1. TaO2 in Fm-3m: RPA@r²SCAN energy difference ΔE vs. the rutile-type polymorph 188.5 meV atom⁻¹
2. RbTlRuF6 in F-43m, on the lattice of KTlRuF6: DFT (r2SCAN) average nearest-neighbor distance ⟨dNN⟩ 2.162 angstrom, average distance from the Rb site to its 12 nearest neighbors 2.975 angstrom
3. monoclinic Ta2Nb4As3Bi3 in Cm, +3% biaxial strain in the (100) plane: DFT (r2SCAN) volume 20.9 Å³ per atom
4. orthorhombic HfTa2VO8 in C222: DFT (r2SCAN) distance from O to its farthest first-shell neighbor 2.194 angstrom